Calculated properties

LiNbO3-type lithium metatantalate, N interstitial defect; r²SCAN; r_min(N–O), charge state q = +3 1.28 Å; r_min(N–O), charge state q = +2 1.35 Å; r_min(N–O), charge state q = -1 1.50 Å; r_min(N–Ta), charge state q = -3 2.06 Å
monoclinic hafnium(IV) oxide [P21/c], N atom occupying an O lattice site, Wyckoff position 4e, coordinated by 3 Hf and 1 O at an average distance of 2.19 Å; HSE; r_min(N–O), charge state q = +2 1.39 Å; Δr(N) from the lattice site, q = +2 0.66 Å; r_min(N–O), charge state q = +1 1.50 Å; Δr(N) from the lattice site, q = +1 0.55 Å; r_min(N–Hf), charge state q = 0 2.11 Å; Δr(N) from the lattice site, q = 0 0.04 Å
cubic yttrium sesquioxide [Ia-3], N interstitial defect; HSE; r_min(N–O), charge state q = +3 1.26 Å; r_min(N–O), charge state q = +2 1.36 Å; r_min(N–O), charge state q = 0 1.35 Å; r_min(N–O), charge state q = -1 1.47 Å
zirconium(IV) oxide [P42/nmc], N atom occupying an O lattice site; HSE (remark: this charge state isn't settled); r_min(N–O), charge state q = +5 1.24 Å; Δr(N) from the lattice site, q = +5 0.46 Å; r_min(N–O), charge state q = +4 1.33 Å; Δr(N) from the lattice site, q = +4 0.33 Å; r_min(N–O), charge state q = +2 1.37 Å; Δr(N) from the lattice site, q = +2 1.25 Å